Formula	Space group	Case	Functional	DOS near EF (about ±0.2 eV) [states/eV per atom]
TaMoSe₄	Cm, #8	two-dimensional structure, 2 ML	PBE+D3(BJ)	0.592